First-principles data

Formula, Case, Theory, Remark, ¹⁷O C_Q [MHz]
non-crystalline InGaZnO4 formed by cooling at 3 kelvin per picosecond, "O atom (bonded to 2 In, 1 Ga and 1 Zn; 3.57 Å from the defect) at an O vacancy holding one H (charge -1; as H on metal; the missing O was bonded to 3 In; nearest metals In at 1.9 Å, In at 1.9 Å, In at 2.0 Å, Zn at 2.9 Å and Ga at 3.5 Å)", LAK on r2SCAN geometries, "such values missed their lab check; a learned potential made the glass; metals trap two of the electrons, and in HSE06 such forms are almost never as stable as charge +1; includes a lasting rearrangement of the glass", -2.47